Rb4AcU3Te8 (R-3m) by r2SCAN+rVV10 => E<sub>form</sub> -1.4 eV atom⁻¹
Rb<sub>2</sub>SrNpO<sub>4</sub> (P2/m) by r²SCAN => E<sub>form</sub> -2.7 eV atom⁻¹
SrCuAs<sub>2</sub>O<sub>7</sub> (P2<sub>1</sub>/c) by r2SCAN+U => E<sub>form</sub> -1.8 eV atom⁻¹
La<sub>2</sub>VN<sub>3</sub> (C2/c) by r²SCAN => E<sub>form</sub> -1.5 eV atom⁻¹
FeNi<sub>3</sub>Zn<sub>2</sub> (P4/mmm) by r²SCAN => E<sub>form</sub> -0.2 eV atom⁻¹
ScZr<sub>2</sub>Zn<sub>9</sub> (R-3m) by r²SCAN => E<sub>form</sub> -0.3 eV atom⁻¹
NaMo2O2(PO4)(P2O7) (P-1) by r2SCAN+U => E<sub>form</sub> -2.3 eV atom⁻¹
K<sub>3</sub>Tb<sub>2</sub>DyO<sub>6</sub> (C2/m) by r²SCAN => E<sub>form</sub> -3.0 eV atom⁻¹
LaFe<sub>5</sub>As<sub>3</sub> (Cmcm) by r²SCAN => E<sub>form</sub> -0.4 eV atom⁻¹
FrPd2O3 (R-3m) by r²SCAN => E<sub>form</sub> -0.8 eV atom⁻¹
Y<sub>3</sub>Pd<sub>8</sub>Cu (R3m) by r²SCAN => E<sub>form</sub> -0.7 eV atom⁻¹
MnGa<sub>2</sub>Se<sub>2</sub>S<sub>2</sub> (P1) by r²SCAN => E<sub>form</sub> -0.8 eV atom⁻¹
Ag<sub>2</sub>PdF<sub>8</sub> (P2<sub>1</sub>/c) by r²SCAN => E<sub>form</sub> -1.4 eV atom⁻¹
Sc<sub>2</sub>MgPd (P4/mmm) by r²SCAN => E<sub>form</sub> -0.5 eV atom⁻¹
Cs<sub>2</sub>NaGdI<sub>6</sub> (Fm-3m) by r2SCAN+rVV10 => E<sub>form</sub> -1.7 eV atom⁻¹
Na3Ag3HgCl8 (R-3m) by r²SCAN => E<sub>form</sub> -1.2 eV atom⁻¹
ScMg<sub>2</sub>Ru (P4mm) by r²SCAN => E<sub>form</sub> -0.2 eV atom⁻¹
La<sub>4</sub>In<sub>3</sub>Ge (Pmm2) by r²SCAN => E<sub>form</sub> -0.7 eV atom⁻¹
LiMoF4 (P21/c) by r2SCAN+U => E<sub>form</sub> -2.9 eV atom⁻¹
HfZr<sub>4</sub>Zn<sub>5</sub> (P4/mmm) by r²SCAN => E<sub>form</sub> -0.3 eV atom⁻¹
Nb<sub>2</sub>VMo<sub>2</sub> (R-3m) by r²SCAN => E<sub>form</sub> -0.1 eV atom⁻¹
In2BiAs (I-42d) by r2SCAN+rVV10 => E<sub>form</sub> -0.2 eV atom⁻¹
BaNi<sub>2</sub>(PO<sub>4</sub>)<sub>2</sub> (R-3) by r2SCAN+U => E<sub>form</sub> -2.5 eV atom⁻¹
Rb<sub>4</sub>TiO<sub>4</sub> (P-1) by r²SCAN => E<sub>form</sub> -2.2 eV atom⁻¹